r2SCAN+rVV10 gives the 237Np Mössbauer spectrum of Ba2AcNpS6 (space group P21/c) a Np Mössbauer isomer shift with respect to NpAl<sub>2</sub> of -22 mm/s.

DFT (r2SCAN) predicts that CdBeZr (space group #63) has a maximum ρλ over the transport axes of 65.2 ×10⁻¹⁶ Ω m².

hybrid DFT (HSE06) predicts that SrTlF<sub>5</sub> (space group #15) has a theoretical direct band gap of 5.29 eV, a theoretical band-gap energy (incl. SOC) of 5.13 eV and a theoretical E<sub>g</sub>^dir (with SOC) of 5.26 eV.

DFT (r2SCAN) gives Zn<sub>6</sub>Sc<sub>2</sub>Y (space group #191) an imaginary dielectric function ε<sub>2</sub> (interband only) at 3 eV of 7.2 and an imaginary dielectric function ε<sub>2</sub> (interband only) at 5 eV of 11.

r2SCAN shifted to the HSE06 gap gives Sr2AuF6 (space group Cmce) a refractive index along the a axis at 589 nm of 1.60, a n<sub>b</sub>(589 nm) of 1.56 and a refractive index along the c axis at 589 nm of 1.56.

r2SCAN+U predicts that ordered Sr<sub>0.8</sub>Ca<sub>0.2</sub>FeO<sub>3</sub> (space group #83) has an elastic stiffness constant C<sub>16</sub> of 8.8 GPa.

r2SCAN shifted to the HSE06 gap gives SrCaLaBiO6 (space group P-4n2) an ordinary index n<sub>o</sub> at 589 nm (E ⊥ c) of 2.02 and a refractive index along the c axis at 589 nm of 2.08.

DFT (r2SCAN) predicts that CaCoRhSi2 (space group I-4m2) has an electric field gradient V<sub>zz</sub> at Ca of -1.80 ×10²¹ V/m², an asymmetry parameter of the electric field gradient at Ca of 0.00, a modulus of the calcium nuclear quadrupole coupling e²Qq/h of 1.77 MHz, a highest zero-field quadrupole resonance frequency of the Ca nuclei of 0.380 MHz, an electric field gradient V<sub>zz</sub> at Co of -2.88 ×10²¹ V/m² and an asymmetry parameter of the electric field gradient at Co of 0.00.

r2SCAN+rVV10 predicts that C12H8FN3 (space group P-1) has an elastic stiffness constant C<sub>45</sub> of 0.3 GPa, an elastic stiffness constant C<sub>46</sub> of 0.1 GPa and an elastic stiffness constant C<sub>56</sub> of 1.4 GPa.

DFT (r2SCAN) predicts that Zr<sub>3</sub>Sb (space group #82) has an average volume of zirconium atoms by Bader partitioning of 20.5 Å³ and an average volume of antimony atoms by Bader partitioning of 31.3 Å³.

DFT (r2SCAN) predicts that C40 TiSi2 (space group P6222) has an imaginary dielectric function ε<sub>2</sub> (interband only) at 3 eV of 16 and an imaginary dielectric function ε<sub>2</sub> (interband only) at 5 eV of 22.

DFT (r2SCAN) gives Sn<sub>2</sub>Ru<sub>2</sub>La<sub>3</sub> (space group #71) an unscreened free-electron (Drude) plasma energy of 2.22 eV, a minimum Drude plasma frequency over polarization directions of 1.82 eV, a lowest plasmon frequency of 12.77 eV, a total solar absorptance of an opaque surface of 49 %, a visible light transmittance of a 10 nm film of 30 % and a spectral width of the hyperbolic regime of 0.00 eV.

r2SCAN+rVV10 predicts that Y2GeTe4 (space group C2/m) has a volume of 33 Å³ per atom.

r2SCAN+rVV10 gives AuNaTe<sub>2</sub> (space group #14) a theoretical E<sub>g</sub>^dir (with SOC) of 0.87 eV.

DFT (r2SCAN) predicts that BiRh<sub>8</sub>Y<sub>3</sub> (space group #160) has an yttrium 4d occupation number per atom of 2.0, a mean energy of the filled yttrium 4d states measured from the Fermi level of -2.60 eV, a rhodium 4d occupation number per atom of 8.3, a mean energy of the filled rhodium 4d states measured from the Fermi level of -2.51 eV, a bismuth 6s occupation number per atom of 1.7 and a mean energy of the filled bismuth 6s states measured from the Fermi level of -11.43 eV.

r2SCAN+rVV10 predicts that LiC<sub>5</sub>H<sub>3</sub>O<sub>4</sub>N<sub>2</sub>·H<sub>2</sub>O (space group #1) has an effective electron mass along a direction 7° from [010] of 1.1 mₑ, an electron effective mass at 21° from [101] of 13 mₑ and an electron effective mass at 7° from [10−1] of 18 mₑ.

r2SCAN+U+rVV10 gives Mo<sub>2</sub>NCl<sub>8</sub> (space group #13) an energy above hull (E<sub>hull</sub>) of 199 meV/atom and a density ρ of 2.97 g/cc.

r2SCAN shifted to the HSE06 gap gives ordered K<sub>0.5</sub>Li<sub>0.5</sub>GaH<sub>4</sub> (space group #148) a direct absorption onset at α = 1 μm⁻¹ of 6.42 eV, a theoretical optical absorption onset relative to E<sub>g</sub> of 0.28 eV, a direct absorption onset at α = 10 μm⁻¹ of 6.62 eV, a 589 nm absorption coefficient due to k-conserving transitions of 0.00 per μm and a η<sub>max</sub> of an ideal 0.5 μm thick solar cell (direct transitions only) of 0.0 %.

DFT (r2SCAN) predicts that V2W5Cr (space group Pbam) has an electric field gradient V<sub>zz</sub> at V of 0.82 ×10²¹ V/m², an asymmetry parameter of the electric field gradient at V of 0.81, a modulus of the vanadium nuclear quadrupole coupling e²Qq/h of 1.03 MHz, a highest zero-field quadrupole resonance frequency of the V nuclei of 0.205 MHz, an electric field gradient V<sub>zz</sub> at Cr of -1.20 ×10²¹ V/m² and an asymmetry parameter of the electric field gradient at Cr of 0.55.

DFT (r2SCAN) gives TaMg<sub>2</sub>Li<sub>3</sub>O<sub>6</sub> (space group #12) an average volume of lithium atoms by Bader partitioning of 3.0 Å³, an average volume of magnesium atoms by Bader partitioning of 4.4 Å³, an average volume of tantalum atoms by Bader partitioning of 8.7 Å³ and an average volume of oxygen atoms by Bader partitioning of 14.3 Å³.

r2SCAN+rVV10 gives Rb<sub>2</sub>CsTe<sub>2</sub> (space group #63) an average volume of cesium atoms by Bader partitioning of 46.4 Å³, an average volume of rubidium atoms by Bader partitioning of 32.2 Å³ and an average volume of tellurium atoms by Bader partitioning of 61.8 Å³.

DFT (r2SCAN) gives ordered Ba<sub>0.1875</sub>Sr<sub>0.75</sub>Ca<sub>0.0625</sub> (space group #123) a volume of 58 Å³ per atom.

DFT (r2SCAN) predicts that Ag<sub>2</sub>Hf<sub>3</sub>Mg<sub>2</sub> (space group #65) has an average volume of magnesium atoms by Bader partitioning of 13.4 Å³, an average volume of hafnium atoms by Bader partitioning of 20.0 Å³ and an average volume of silver atoms by Bader partitioning of 29.5 Å³.

r2SCAN+rVV10 predicts that BaKAsS<sub>3</sub> (space group #14) has an electric field gradient V<sub>zz</sub> at K of 1.77 ×10²¹ V/m², an asymmetry parameter of the electric field gradient at K of 0.56, a modulus of the potassium nuclear quadrupole coupling e²Qq/h of 2.58 MHz, a highest zero-field quadrupole resonance frequency of the K nuclei of 1.35 MHz, an electric field gradient V<sub>zz</sub> at Ba of -3.65 ×10²¹ V/m² and an asymmetry parameter of the electric field gradient at Ba of 0.61.